compound & symmetry & method & formation energy [eV atom⁻¹] \\
\hline
ZnScO & P4/nmm & r2SCAN & -2.11 \\
hexagonal Ru6Si & P6_3/m, hexagonal & r2SCAN & -0.05 \\
triclinic Mn4O3(SO4) & P1, triclinic & r2SCAN+U & -1.74 \\
SnSF2 & P4/nmm & r2SCAN & -1.80 \\
monoclinic bismuth orthoniobate (BiNbO4) & Cc, monoclinic & r2SCAN & -2.19 \\
cubic iron pernitride (FeN2) & Pa-3, cubic & r2SCAN & 0.27 \\
cubic vanadium(IV) telluride (VTe2) & Pa-3, cubic & r2SCAN+rVV10 & -0.55 \\
monoclinic MgNb2N4 & C2/m, monoclinic & r2SCAN & -1.08 \\